We ran DD-PBE0 on r²SCAN geometries on an extra Ru atom in OSG (SiCOH) with a CH3:Si ratio of 1:3 (charge q = +2, E$_{F}$ − E$_{VBM}$ = E$_{g}$/2, mean of the per-cell minimum-energy sites) (remark: not checked against measurements; the glass is a bond-switching model; this method may prefer other sites) and found that its E$_{sol}$ (ref. free Ru atom) is 0.11 eV.
We ran r²SCAN+rVV10 on r²SCAN geometries on interstitially incorporated Ru in amorphous LaAlO$_{3}$ (charge q = +4, E$_{F}$ − E$_{VBM}$ = E$_{g}$/2, mean of the per-cell minimum-energy sites) (remark: not checked against measurements; a learned potential made the glass) and found that its E$_{sol}$ vs. bulk Ru is 4.21 eV and its E$_{sol}$ (ref. free Ru atom) is -2.46 eV.
We ran r²SCAN+rVV10 on one Ar atom in hydrogenated amorphous silicon carbonitride (SiCN:H) with 39% H (modelled as Si36N22C28H54) (at one cell's lowest site, centred 2.94 Å from the nearest atom of the undisturbed glass, closest contact Ar to H 2.95 Å) (remark: not checked against measurements; the glass is a bond-switching model) and found that its solution energy E$_{sol}$ (gas-phase reference, negative = bound) is -0.26 eV and its zero-point energy (ZPE) contribution to the energy of solution is 0.01 eV.
We ran rev-vdW-DF2 on r²SCAN+rVV10 geometries on one H2 molecule in amorphous SiBCN with 8 at.% H (Si$_{28}$B$_{24}$N$_{54}$C$_{8}$H$_{10}$ model) (most favorable site in one cell, center to nearest glass atom 2.31 Å before insertion, shortest contact after insertion 2.31 Å for H–H) (remark: not checked against measurements; the glass is a bond-switching model; for the intact gas, which may also react with the glass) and found that its solution energy E$_{sol}$ (gas-phase reference, negative = bound) is -0.17 eV.
When N bound to the Ti vacancy in tetragonal TiAl in P4/mmm, #123 (N coordinated by 2 Al and 3 Ti, vacancy formation energy included, N from NH$_{3}$ releasing H$_{2}$, removed Ti referenced to elemental Ti) is calculated with r²SCAN (remark: not checked against measurements; run without spin, though r2SCAN would give the crystal moments; a site further from the vacancy may bind it more), the energy of solution ΔE$_{sol}$ (ZPE not included) is 0.73 eV and the solution energy E$_{sol}$ including zero-point energy is 0.30 eV.
We ran r²SCAN+rVV10 on r²SCAN geometries on an extra molybdenum atom in phosphosilicate glass with a 1:8 P-to-Si ratio (charge q = +1, E$_{F}$ − E$_{VBM}$ = E$_{g}$/2, mean of the per-cell minimum-energy sites) (remark: not checked against measurements; the glass is a bond-switching model) and found that its E$_{sol}$ vs. bulk Mo is 3.39 eV and its E$_{sol}$ (ref. free Mo atom) is -2.60 eV.
We ran r²SCAN on r²SCAN+rVV10 geometries on one Kr atom in H-free amorphous silicon oxycarbide with 9 at.% C (Si$_{42}$C$_{10}$O$_{64}$ model) (deepest energy well in a single cell, centered 3.48 Å from the closest atom of the undisturbed matrix, with a closest contact of 3.49 Å between Kr and O) (remark: not checked against measurements; the glass is a bond-switching model) and found that its solution energy E$_{sol}$ (gas-phase reference, negative = bound) is -0.10 eV.
We ran rev-vdW-DF2 on r²SCAN+rVV10 geometries on one CO molecule in amorphous organosilica (SiCOH) with a quarter of its siloxane linkages replaced by Si-CH$_{2}$-Si (represented by Si$_{32}$C$_{16}$O$_{48}$H$_{32}$) (deepest energy well in a single cell, centered 3.26 Å from the closest atom of the undisturbed matrix, with a closest contact of 3.07 Å between O and H) (remark: not checked against measurements; the glass is a bond-switching model) and found that its solution energy E$_{sol}$ (gas-phase reference, negative = bound) is -0.29 eV.
We ran PBEsol on r²SCAN geometries on interstitially incorporated Cu in amorphous Ru$_{70}$Ta$_{30}$ (optimized from starting points in the largest free-volume pockets, avg. over sites) (remark: not checked against measurements; a learned potential made the glass) and found that its E$_{sol}$ vs. bulk Cu is 0.32 eV and its insertion energy at the transition state of the easiest hop, with respect to bulk Cu is 1.76 eV.
We ran r²SCAN on a platinum dopant on a titanium site (PtTi) in orthorhombic TiSi$_{2}$ in Fddd, #70 (remark: not checked against measurements) and found that its solution energy of Pt relative to bulk Pt and bulk Ti is 1.31 eV.
When interstitial fluorine (F$_\text{i}$) in cubic Al$_{3}$Sc in Pm$\bar{3}$m, #221 (lowest-energy site, F referenced to HF with H$_{2}$ as by-product) is calculated with PBEsol on rescaled r²SCAN geometries (remark: not checked against measurements), the energy of solution ΔE$_{sol}$ (ZPE not included) is 0.90 eV and the energy of dissolution (r2SCAN ZPVE included) is 0.84 eV.
We ran r²SCAN on r²SCAN+rVV10 geometries on one CO2 molecule in SiO$_{2}$ glass (most favorable site in one cell, center to nearest glass atom 3.17 Å before insertion, shortest contact after insertion 3.04 Å for O–O) (remark: not checked against measurements; a learned potential made the glass) and found that its solution energy E$_{sol}$ (gas-phase reference, negative = bound) is -0.21 eV.
When a tin dopant on a silicon site (SnSi) in cubic CoSi$_{2}$ in Fm$\bar{3}$m, #225 is calculated with r²SCAN (remark: not checked against measurements), the solution energy of Sn relative to bulk Sn and bulk Si is 1.73 eV.
When interstitial C in AuAl2 in Fm-3m (most stable site, C next to 4 Al and 1 Au, C taken from diamond) is calculated with r²SCAN+rVV10 on rescaled r²SCAN geometries (remark: not checked against measurements), the energy of solution ΔE$_{sol}$ (ZPE not included) is 3.21 eV.
We ran PBEsol on r²SCAN geometries on interstitially incorporated Hf in amorphous Ta$_{36}$Si$_{14}$N$_{50}$ (optimized from starting points in the largest free-volume pockets, avg. over sites) (remark: not checked against measurements; a learned potential made the glass; the glass settled further at some sites) and found that its E$_{sol}$ vs. bulk Hf is -2.28 eV.
We ran RPBE on r²SCAN geometries on a magnesium dopant on an aluminum site (MgAl) in cubic RuAl in Pm$\bar{3}$m, #221 (remark: not checked against measurements) and found that its solution energy of Mg relative to bulk Mg and bulk Al is 1.78 eV.
When the bound vacancy–oxygen pair in cubic Cu in Fm$\bar{3}$m, #225 (O adjacent to 4 Cu, relative to the vacancy-free host and O$_{2}$ gas) is calculated with r²SCAN+rVV10 on rescaled r²SCAN geometries (remark: not checked against measurements), the energy of solution ΔE$_{sol}$ (ZPE not included) is 0.31 eV and the energy of dissolution (r2SCAN ZPVE included) is 0.31 eV.
When an interstitial Ga atom in borosilicate glass with a B:Si ratio of 4:15 (in the 0 charge state, mean over the most stable site of each cell) is calculated with DD-PBE0 on r²SCAN geometries (remark: not checked against measurements; the glass is a bond-switching model), the E$_{sol}$ (ref. free Ga atom) is -0.07 eV.
We ran r²SCAN on r²SCAN+rVV10 geometries on one Ne atom in amorphous SiC:H dielectric whose H atomic fraction is 42% (represented by Si$_{40}$C$_{44}$H$_{60}$) (deepest energy well in a single cell, centered 2.93 Å from the closest atom of the undisturbed matrix, with a closest contact of 2.93 Å between Ne and H) (remark: not checked against measurements; the glass is a bond-switching model) and found that its solution energy E$_{sol}$ (gas-phase reference, negative = bound) is -0.06 eV.
When one N2 molecule in amorphous Si2N2O (at one cell's lowest site, centred 3.21 Å from the nearest atom of the undisturbed glass, closest contact N to O 3.08 Å) is calculated with r²SCAN on r²SCAN+rVV10 geometries (remark: not checked against measurements; a learned potential made the glass; for the intact gas, which may also react with the glass), the solution energy E$_{sol}$ (gas-phase reference, negative = bound) is -0.04 eV.
We ran RPBE on r²SCAN geometries on interstitial indium (In$_\text{i}$) in tetragonal WSi$_{2}$ in I4/mmm, #139 (remark: not checked against measurements; may not be converged with the cell's size; a lower, disordered structure isn't counted; it pushes an atom of Si off its site) and found that its impurity formation energy of In with μ_In = E$_{bulk}$(In) is 8.22 eV.
When Ir on Cu's site in CuAl2 in I4/mcm is calculated with PBEsol on r²SCAN geometries (remark: not checked against measurements), the solution energy of Ir relative to bulk Ir and bulk Cu is -1.45 eV.
When interstitial Ni in TiB2 in P6/mmm is calculated with optB86b-vdW on r²SCAN geometries (remark: not checked against measurements; may not be converged with the cell's size), the impurity formation energy of Ni with μ_Ni = E$_{bulk}$(Ni) is 6.89 eV.
When an extra Mg atom in amorphous SiO2 (charge 0, mean over cells' lowest sites) is calculated with DD-PBE0 on r²SCAN geometries (remark: not checked against measurements; a learned potential made the glass), the E$_{sol}$ (ref. free Mg atom) is -0.73 eV.
When interstitially incorporated Ru in amorphous TiO$_{2}$ (charge q = +4, E$_{F}$ − E$_{VBM}$ = E$_{g}$/2, mean of the per-cell minimum-energy sites) is calculated with HSE06 on r²SCAN geometries (remark: not checked against measurements; a learned potential made the glass), the E$_{sol}$ (ref. free Ru atom) is -6.43 eV.
We ran PBEsol on rescaled r²SCAN geometries on B bound to the C vacancy in hexagonal Ti$_{2}$AlC in P6$_{3}$/mmc, #194 (B–Ti coordination number 6, E$_{f}$(V_C) included, reference states: rhombohedral α-B and elemental C) (remark: not checked against measurements) and found that its energy of solution ΔE$_{sol}$ (ZPE not included) is 1.54 eV.
We ran rev-vdW-DF2 on r²SCAN+rVV10 geometries on one triplet O2 molecule in HfSiO$_{4}$ glass (most favorable site in one cell, center to nearest glass atom 2.92 Å before insertion, shortest contact after insertion 2.89 Å for O–O) (remark: not checked against measurements; a learned potential made the glass; the search can miss sites where the gas takes an electron or reacts) and found that its solution energy E$_{sol}$ (gas-phase reference, negative = bound) is -0.26 eV.
We ran RPBE on r²SCAN geometries on a Mn atom occupying a C lattice site in TiC (titanium(IV) carbide) in No. 225 (rich limits set by the pure elements or spontaneous vacancies, ignoring other compounds) (remark: not checked against measurements) and found that its heat of solution of bulk manganese at the Ti-rich limit is 4.49 eV and its heat of solution of bulk manganese at the C-rich limit is 4.99 eV.
When an extra aluminum atom in H-free silicon oxycarbide glass containing 9% C (charge q = +3, E$_{F}$ − E$_{VBM}$ = E$_{g}$/2, mean of the per-cell minimum-energy sites) is calculated with PBEsol on r²SCAN geometries (remark: not checked against measurements; the glass is a bond-switching model), the E$_{sol}$ vs. bulk Al is 2.87 eV and the E$_{sol}$ (ref. free Al atom) is -0.93 eV.
We ran PBEsol on r²SCAN geometries on a cobalt dopant on a tantalum site (CoTa) in tetragonal Ta$_{4}$N$_{5}$ in I4/m, #87 (remark: not checked against measurements) and found that its solution energy of Co relative to bulk Co and bulk Ta is 3.54 eV.
When an aluminum dopant on a nickel site (AlNi) in orthorhombic NiSi in Pnma, #62 is calculated with optB86b-vdW on r²SCAN geometries (remark: not checked against measurements), the solution energy of Al relative to bulk Al and bulk Ni is 2.16 eV.
We ran PBEsol on r²SCAN geometries on Ti on Ta's site in TaSi2 in P6222 (remark: not checked against measurements) and found that its solution energy of Ti relative to bulk Ti and bulk Ta is -0.42 eV.